{"compound": "Hf3SnGe2Si2O16", "space_group": "P1", "method": "PBE", "remark": "doubtful: it includes the strain energy of another functional's geometry", "mixing enthalpy with respect to C2 Sn2GeSiO8 and C2 Hf2GeSiO8 [meV/atom]": 13.05}